First-principles data

CaSrRu2O6 (space group Imm2) by SevenNet-0 (machine-learned potential) => bulk modulus 158 GPa
Ge3C (space group P-4m2, No. 115) by PET-OMat-S (machine-learned potential) => bulk modulus 92 GPa
ordered LiCl0.5Br0.5 (space group R-3m, No. 166) by DFT (LDA) => bulk modulus 37 GPa
TiSnTe4 (space group P2/m, No. 10) by optB88-vdW => bulk modulus 29 GPa